Calculated properties

amorphous Al2O3 with 7.2 OH per nm², reaction O-H* + MoO2Cl2 → O-MoO2Cl* + HCl at a full inhibitor layer of (diethylamino)trimethylsilane (bound by SiMe3(NEt2) + H* → SiC3H9* + C4H11N; 2.7 per nm²), 1.11 nm² cell, gas at 10 Pa
functional: transition-state theory on ωB97M-V//r2SCAN+rVV10
remark: not checked against measurements; one patch of a glass that a learned potential made; the slab has a lower form; with estimated vibrations
log10 of the net turnover frequency in s⁻¹ at 250 °C, neglecting competing reactions: -2.5
log10 of the net turnover frequency in s⁻¹ at 400 °C, neglecting competing reactions: -2.2
log10 of the net turnover frequency in s⁻¹ at 550 °C, neglecting competing reactions: -2.0

Si–O bond-breaking reaction in the etching of SiO₂ by aqueous HF₂⁻ with NH₄⁺, modeled by the Si(OH)F₂-OSiH₃ cluster, 3 additional explicit water molecules, 1 M preassociated etchant, associative pathway
functional: B3LYP-D4/C-PCM
remark: this method missed its lab check
G(top) − G(bottom) at 25 °C for the two points that set the ωB97M-V barrier: 46.5 kJ/mol

amorphous-phase InGaZnO₄, O atom (neighbours Zn at 2.01 Å (which has 5 O), In at 2.08 Å (5 O), In at 2.16 Å (5 O), Ga at 2.16 Å (4 O); 2.57 Å from the defect) at an O vacancy holding one H (charge +1; as H on metal; the missing O was bonded to 1 In, 2 Ga and 1 Zn; nearest metals Ga at 1.9 Å, Zn at 2.1 Å, In at 2.3 Å, Ga at 2.5 Å and Ga at 2.9 Å)
functional: r2SCAN ΔSCF
remark: not checked against measurements; a learned potential made the glass; without the cell's charged background, about 0.2 eV higher per unit of positive charge
ΔE_B(O 1s) with respect to the pristine-film O average: -0.13 eV

gas-phase dissociative ionization e⁻ + WO2(OiPr)2 → WO(OiPr)2 + O⁺ + 2 e⁻
functional: B2GP-PLYP-D3(BJ)//ωB97X-D3(BJ)
remark: not checked against measurements
thermodynamic threshold (T = 0 K): 20.77 eV

fluorite-type Ga₂Pt
functional: LAK
remark: not checked against measurements
G/A (ballistic) across (001): 0.937 ×10¹⁵ S/m²
G/A (ballistic) across (110): 0.889 ×10¹⁵ S/m²
G/A (ballistic) across (111): 0.929 ×10¹⁵ S/m²
orientation-averaged ballistic conductance per unit area: 0.918 ×10¹⁵ S/m²

beta-silicon nitride in P6₃/m, point defect Mn_{Si}, charge +1, spin 1, about Cs symmetry, nucleus: Si with 4 N at 1.72 to 1.75 Å, 2.95 Å from the atom with the most spin, mean of 2 alike
functional: r2SCAN on HSE06 geometries
spin density integrated over the atom's Voronoi cell: 0.009 electrons

gas-phase reaction between IrCl₃ and atomic H yielding IrCl₂ and HCl by abstraction
functional: CCSD(T)//ωB97X-D3(BJ)
remark: the same calculation in ωB97M-V missed its lab check on activation energies; strong spin-orbit coupling is left out; its basis overbinds saddles with such heavy atoms, so the barrier is probably too low
H(TS) − H(separated reactants) at 298 K on the quartet path: -163.4 kJ/mol

H-terminated Si(001)-(2×1) with one subsurface C atom directly below the reaction site, reaction SiH4(g) + H* → SiH3* + H2(g) (exchange with a surface group; the molecule's Si atom gives one of its own H atoms to the leaving group, and takes the surface's) at a surface Si atom, 2.36 nm² supercell
functional: RPBE//r2SCAN+rVV10
remark: not checked against measurements
activation energy from the adsorbed state: 2.25 eV
ΔE_TS with reactants at infinite separation as reference: 2.43 eV
reverse activation energy from the adsorbed products: 2.24 eV
max(E_j − E_i) over all states i and later states j of the reaction path, including the desorbed state: 2.43 eV